Calculated properties

DD-PBE0 on HSE06 geometries gives a vacancy–In defect pair (VZn–InZn) in wurtzite ZnO (space group P6_3mc, #186) (charge +1, spin 1, about Cs symmetry, nucleus: Zn with 4 O at 1.94 to 2.00 Å, 2.0 Å from the atom with the most spin, mean of 2 alike, the higher in isotropic coupling's size of 2 such) a ⁶⁷Zn quadrupolar coupling constant C_Q of 17.2 MHz and a local spin population from Voronoi analysis of 0.007 electrons.
r2SCAN gives an In atom (bonded to 5 O; 3.69 Å from the defect) at an O vacancy holding one H (charge +1; as H on metal; the missing O was bonded to 3 In; nearest metals In at 2.3 Å, In at 2.7 Å, In at 2.8 Å, In at 2.8 Å and In at 3.6 Å) in In2O3 (amorphous) (remark: not checked against measurements; a learned potential made the glass; without the cell's charged background, about 0.2 eV higher per unit of positive charge; with the core hole its sign may differ) an initial-state In 1s core-level binding energy shift relative to the In average in the defect-free film of 0.13 eV and a defect-induced initial-state shift in the In 1s binding energy of the same atom of 0.07 eV.
r²SCAN-D4//ωB97X-D3(BJ) gives gaseous CoF2Cl⁺ (sextet, cation of: chlorodifluorocobalt) (remark: the quartet is spin-contaminated, so the true gap may differ much; a ground state's spin is unsure) an electronic spin-state splitting E_quartet − E_sextet of 0.07 eV.
HSE06 on r²SCAN geometries gives an O atom (of a hydroxyl; neighbours In at 2.15 Å (which has 6 O), In at 2.27 Å (5 O); H at 0.967 Å; 0.97 Å from the defect) at interstitial H (charge -1; as a hydroxyl; nearest metals In at 2.5 Å, In at 2.7 Å, In at 2.7 Å, In at 2.7 Å and In at 2.8 Å) in amorphous indium-gallium oxide (3:1 In:Ga) (remark: such values missed their lab check; a learned potential made the glass; it may ionize in a larger cell; metals trap two of the electrons, and in HSE06 such forms are almost never as stable as charge +1; the sign means little, as η is near 1) an electric quadrupole coupling constant C_Q of the O-17 nucleus of -5.86 MHz and an electric field gradient asymmetry parameter of 0.96.